formula, space group, method, ⟨ε2^inter⟩ (800–2500 nm)
ScHf₅Zr₃, "P6₃/mcm, #193", r²SCAN, 44
Sc4RuCu2In, R-3m, r²SCAN, 32
Ba6Pt2P, C2/m, r2SCAN+rVV10, 17
Hf₃NbRu₄, "Pmmm, #47", r²SCAN, 34
Ce₃Ru₄Al₁₂, "P6₃/mmc, #194", r²SCAN, 33
Ti₄VBi₂, "I4/mcm, #140", r²SCAN, 28
Zr₂Ni₃Pt₃, "Pmmm, #47", r²SCAN, 20
SrCa3Pd, Pm-3m, r²SCAN, 26